{"compound": "ordered Ge0.5Si0.5S2", "space_group": "I-4, no. 82", "system": "germanium self-interstitial, at the chemical potential limit most favorable to the defect", "method": "r2SCAN with HSE06 band edges", "remark": "further charges may be stable", "E_f(q = +4, EF = E_VBM) [eV]": -1.50, "E_f(q = +3, EF = E_VBM) [eV]": -1.58, "E_f(q = +2, EF = E_VBM) [eV]": -1.65, "E_f(q = +1, EF = E_VBM) [eV]": 0.72, "E_f(q = 0, EF = E_VBM) [eV]": 2.25, "E_f(q = -1, EF = E_VBM) [eV]": 5.07}
{"compound": "SnO (130) surface", "space_group": "Pmn2_1, no. 31", "system": "top layer O (out of SnO), then Sn (out of SnO) and SnO", "method": "r2SCAN+rVV10", "specific surface energy [J m⁻²]": 0.47}